Simulation summary

low-density amorphous InGaZnO4 (5.53 g/cm³), O atom (bonded to 2 Ga; 3.35 Å from the defect) at an O vacancy holding one H (charge +1; as H on metal; the missing O was bonded to 3 Ga and 1 Zn; nearest metals Ga at 2.1 Å, Zn at 2.2 Å, Ga at 2.4 Å, Ga at 2.5 Å and Ga at 3.1 Å) by LAK on r2SCAN geometries (remark: such values missed their lab check; a learned potential made the glass; the structure isn't a minimum in HSE06) => oxygen-17 quadrupolar coupling C_Q 4.75 MHz